Formula & Symmetry & Functional & Result & experiment \\
\hline
Ca2ZrGeN4 & I-4 & r²SCAN & formation energy per atom -1.11 eV/atom & - \\
NaHg & Fd$\bar{3}$m & r²SCAN & formation energy per atom -0.24 eV/atom & NaHg (Cmcm): formation enthalpy -42.6 kJ/mol (298 K) \\
K$_2$ZnPtF$_6$ & Fm$\bar{3}$m & r²SCAN & V/N 14.9 Å3/atom & - \\
Au$_2$V$_2$F$_{15}$ & P$\bar{1}$ & r²SCAN+U & calculated min. direct gap 0.88 eV & - \\